Calculated properties

crystal  symmetry  system  theory  remark  result
α-quartz SiO2  -  defect pair of fluorine incorporated on the oxygen sublattice and boron incorporated on the silicon sublattice, charge 0, atom: F with 1 Si at 1.59 Å, part of the defect  PBEsol ΔSCF on r2SCAN geometries  such values missed their lab check, which had only other elements  core-level F 1s binding-energy shift (relative to F on O's site at charge +1) -3.53 eV
monoclinic indium gallium zinc oxide InGaZnO4  P2/m, no. 10  defect pair of magnesium incorporated on the zinc sublattice and fluorine incorporated on the oxygen sublattice, Ga and Zn ordered in rows, charge +1, on the O site with 1 Zn at 1.98 Å and 3 In at 2.15 to 2.17 Å, atom: F with 1 Mg at 2.03 Å and 3 In at 2.34 to 2.36 Å, part of the defect  HSE06 ΔSCF on r2SCAN geometries  such values missed their lab check, which had only other elements  core-level F 1s binding-energy shift (relative to F on O's site at charge +1) 0.21 eV
bare Ir(111) slab  -  F atom (bonded to Si; one of 2 alike) of intact adsorbed SiF2, adsorbed at an areal density of 0.98/nm²  r2SCAN ΔSCF on r2SCAN+rVV10 geometries  not checked against measurements  core-level F 1s binding-energy shift (relative to F bonded to Si in gaseous SiF2, after adding the adsorbate-free surface's work function) -2.66 eV; initial-state part of the F 1s shift (relative to F bonded to Si in gaseous SiF2, after adding the adsorbate-free surface's work function) -0.14 eV; final-state (screening) part of the F 1s shift (relative to F bonded to Si in gaseous SiF2, after adding the adsorbate-free surface's work function) -2.52 eV
Ru(0001) with a quarter monolayer of atomic oxygen adsorbed at hcp hollows in a (2×2) arrangement  -  F atom (bonded to Hf, and to Ru of the surface; one of 2 alike) of intact adsorbed HfF4, adsorbed at an areal density of 0.99/nm²  r2SCAN ΔSCF on r2SCAN+rVV10 geometries  not checked against measurements  core-level F 1s binding-energy shift (relative to F bonded to Hf in gaseous HfF4, after adding the adsorbate-free surface's work function) -3.36 eV; initial-state part of the F 1s shift (relative to F bonded to Hf in gaseous HfF4, after adding the adsorbate-free surface's work function) -0.44 eV; final-state (screening) part of the F 1s shift (relative to F bonded to Hf in gaseous HfF4, after adding the adsorbate-free surface's work function) -2.92 eV
hexagonal GaN  -  defect pair of fluorine incorporated on the nitrogen sublattice and boron incorporated on the gallium sublattice, charge 0, atom: F with 1 B at 1.44 Å, part of the defect  HSE06 ΔSCF on r2SCAN geometries  such values missed their lab check, which had only other elements  core-level F 1s binding-energy shift (relative to F on N's site at charge +2) -1.57 eV
α-Al2O3 (0001) (hydroxylated, bridging OH: 15.3 nm⁻²)  -  F atom (bonded to C; one of 3 alike) of intact adsorbed CF3COOH, adsorbed at an areal density of 0.73/nm²  r2SCAN ΔSCF on r2SCAN+rVV10 geometries  not checked against measurements; partly dissociated, with a bond stretched by over 18%  core-level F 1s binding-energy shift (relative to F bonded to C in gaseous CF3COOH) -1.93 eV; initial-state part of the F 1s shift (relative to F bonded to C in gaseous CF3COOH) -1.25 eV; final-state (screening) part of the F 1s shift (relative to F bonded to C in gaseous CF3COOH) -0.68 eV
bare Mo(110)  -  F atom (bonded to C; F-C 1.34 Å; one of 3 alike) of intact adsorbed hexafluoroacetylacetone (enol), coverage 0.89 per nm²  PBEsol ΔSCF on r2SCAN+rVV10 geometries  not checked against measurements  core-level F 1s binding-energy shift (relative to F bonded to C in gaseous Hhfac, 1.35 Å from its heavy neighbour, after adding the adsorbate-free surface's work function) -2.03 eV
monoclinic HfO2  -  defect pair of fluorine incorporated on the oxygen sublattice and fluorine incorporated on the oxygen sublattice, charge -2, on the O site with 3 Hf at 2.04 to 2.14 Å, atom: F with 4 Hf at 2.25 to 2.67 Å, 1 F at 2.29 Å and 5 O at 2.49 to 2.71 Å, part of the defect  HSE06 ΔSCF on r2SCAN geometries  such values missed their lab check, which had only other elements  core-level F 1s binding-energy shift (relative to F on O's site at charge +1) -1.79 eV